[DFT-LDA] Sc5Ag4Zn (P4/mmm) (remark: doubtful: it includes the strain energy of another functional's geometry): ΔE_f = -0.3 eV atom⁻¹